methylated amorphous SiO$_2$ with 2.8 Si-CH$_3$/nm² and 1.4 OH/nm² (model of SiOCH), reaction O-H* + Si(nPr)Cl3 → O-Si(nPr)Cl2* + HCl (Si(nPr)Cl3 = trichloro(propyl)silane), 1.45 nm² surface unit cell, gas-phase pressure of 10 Pa by transition-state theory on rev-vdW-DF2//r2SCAN+rVV10 (remark: not checked against measurements; one patch of a glass that a learned potential made; the slab may have a lower form) → E$_a$ for desorption of the gaseous product (Arrhenius, 250 °C) 0.19 eV, common logarithm of k$_{des}$ in s⁻¹ for the volatile product at 250 °C 12.8